- Nb5Ge3C (space group P63/mcm), (10-12) face: r2SCAN+rVV10 work function Φ 4.03 eV
- Zr2CO (space group R-3m), (10-14) surface: r²SCAN work function Φ 2.15 eV
- AcCu3 (space group Pnma), (110) surface: r2SCAN+rVV10 work function Φ 2.87 eV
- Ir2SnSb4Te (space group Pnnm), (100) face: r²SCAN work function Φ 4.78 eV
- CaScHf2N4 (space group R-3m), (01-15) face: r²SCAN work function Φ 2.09 eV
- Tm2Rh3Ge (space group R-3m), (01-12) face, alternative slab cut: r²SCAN work function Φ 3.84 eV
- Ti3Pd2C2 (space group R-3m), (0001) face: r²SCAN work function Φ 4.08 eV
- SnGe4 (space group I41/a), (110) surface: r2SCAN+rVV10 work function Φ 4.52 eV
- Ag2Te2Se (space group R-3m), (11-1) face: r2SCAN+rVV10 work function Φ 5.17 eV
- Y2RuCu (space group Fm-3m), (110) surface: r²SCAN work function Φ 3.33 eV
- Zr4CuAl7 (space group R-3m), (11-26) face: r²SCAN work function Φ 4.03 eV
- SnNbS2 (space group P21/c), (100) surface: r2SCAN+rVV10 work function Φ 6.21 eV